First-principles data

Q: What does DFT-HSE06 give for Sn<sub>2</sub>TiPtS<sub>4</sub>Te<sub>4</sub> (Cm) (remark: doubtful: it includes the strain energy of another functional's geometry)?
A: The E<sub>form</sub> is -0.5 eV atom⁻¹.

Q: What does DFT-PBEsol give for a BaMg<sub>2</sub>Au(11-20) slab (R3m) (slab thickness = 9.6 Å)?
A: The γ<sub>surf</sub> is 0.7 J/m^2.

Q: What does PBE0-1/3 give for a substitutional chromium impurity at the silicon site (CrSi) in thortveitite-type Sc<sub>2</sub>Si<sub>2</sub>O<sub>7</sub> (substitution level 1/8)?
A: The theoretical width of the largest electronic gap close to E<sub>F</sub> is 5.928 eV, the theoretical E<sub>gap</sub> (HOMO-LUMO) is 5.928 eV, the M<sub>tot</sub> per cell is 2 Bohr magnetons and the maximum local spin moment is 1.674 Bohr magnetons.

Q: What does r2SCAN+rVV10 give for a VW<sub>8</sub>(100) slab (I4/mmm) (slab thickness = 9.4 Å)?
A: The near-Fermi-level density of states (DOS, window half-width ≈ 0.2 eV) is 0.738 states/eV per atom.

Task: estimate the DFT-PBEsol result for Al substituting for Rh in L12 TaRh3 (Pm-3m) (3.7% Al).
Answer: near-Fermi-level density of states (DOS, window half-width ≈ 0.4 eV) 0.548 states/eV per atom

Task: estimate the DFT-HSE06 result for a neutral lead vacancy (VPb) (site 3 of 5) in Pb<sub>8</sub>Se<sub>3</sub>Te<sub>5</sub> (P2/m) (calculated in a cell of 32 atoms).
Answer: theoretical width of the largest electronic gap close to E<sub>F</sub> 1.076 eV and theoretical E<sub>gap</sub> (HOMO-LUMO) 0.000 eV

Task: estimate the MACE-MPA-0 (machine-learned potential) result for the (100) surface of ZrPd2Zn2 (P4/mbm) (11.0 Å film).
Answer: γ<sub>surf</sub> 1.4 J/m^2

Task: estimate the optB86b-vdW result for MgZr<sub>2</sub>ScRu<sub>2</sub> (I4mm).
Answer: near-Fermi-level density of states (DOS, window half-width ≈ 0.4 eV) 0.668 states/eV per atom

In experiments on undoped TiS3 (P21/m), the band gap is 1.3 eV.
Task: estimate the rev-vdW-DF2 result for a substitutional zirconium impurity at the titanium site (ZrTi) in TiS<sub>3</sub> (P2<sub>1</sub>/m) (substitution level 1/8).
Answer: theoretical width of the largest electronic gap close to E<sub>F</sub> 0.352 eV and theoretical E<sub>gap</sub> (HOMO-LUMO) 0.352 eV

Q: What does DFT-HSE06 give for Mo<sub>2</sub>Pt<sub>4</sub>Ni<sub>3</sub> (C2/m) (remark: doubtful: it includes the strain energy of another functional's geometry)?
A: The E<sub>form</sub> is -0.2 eV atom⁻¹.

Task: estimate the DFT-PBEsol result for a neutral C vacancy in Hf6CN5 (R-3) (48-atom cell, from the pure elements).
Answer: formation energy 1.6 eV

Task: estimate the N12 result for Zn substituting for Fe (next to 2 Fe and 10 Mn) in Mn13Fe3 (Amm2) (1 in 6).
Answer: near-Fermi-level density of states (DOS, window half-width ≈ 0.4 eV) 1.734 states/eV per atom, spin polarization near E<sub>F</sub> -2.97 %, M<sub>tot</sub> per cell 100.4 Bohr magnetons and maximum local spin moment 3.313 Bohr magnetons